Simulation summary

With MACE-MPA-0 (machine-learned potential), we obtain for hexagonal La2O3 (P-3m1) (-0.75% uniaxial strain along [1-100]) a ΔE vs. the undeformed cell of 0.166 meV atom⁻¹ and an axial stress under uniaxial loading (tensile positive) of -0.438 GPa.
With PBE+D3(BJ), we obtain for the tantalum tungsten sulfide TaWS₄ (No. 187) (under biaxial strain of -1% in the (0001) plane) an a of 3.195 Å, a c lattice constant of 12.06 Å, a D_calc of 7.678 g/cm3, an average nearest-neighbour interatomic distance of 2.429 Å, a shortest W nearest-neighbour distance of 2.415 Å and a maximum distance from W to its first-shell neighbors of 2.415 Å.
With PET-MAD-S 1.6 (machine-learned potential), we obtain for PtP2 (P-3m1) (remark: doubtful: it includes the strain energy of another functional's geometry) a heat of formation of -0.18 eV per atom.
With DFT (PBEsol), we obtain for MgZn4S4Se (R3m) a calculated E_g^dir of 1.623 eV.
Calculations on Be₂HgS₂Se (No. 44) with DFT (PBE) yield a calculated E_gap of 1.27 eV.
With r2SCAN meta-GGA, we obtain for In6As5Sb (Pm) an a of 7.577 Å, a lattice parameter b of 4.373 Å, a c lattice constant of 10.71 Å, a D_calc of 5.544 g/cm3 and a conventional unit-cell parameter β of 90.04 °.
Calculations on the Al-Zr compound AlZr (No. 187) with r2SCAN meta-GGA (remark: without LO-TO splitting) yield a highest-frequency Γ mode without LO–TO splitting of 305 cm-1.
Calculations on tetra-auricupride (AuCu) with DFT (PBEsol) yield a density of states within about 0.2 eV of the Fermi energy of 0.297 states/eV per atom, a direction-averaged ω_p of 8.194 eV, a ħω_p,ab of 8.093 eV, a c-axis unscreened plasma energy of 8.392 eV, an orientationally averaged ρλ figure of merit of 8.225 10⁻¹⁶ Ω m² and an in-plane ρ_0 × λ (⊥ c) of 8.044 10⁻¹⁶ Ω m².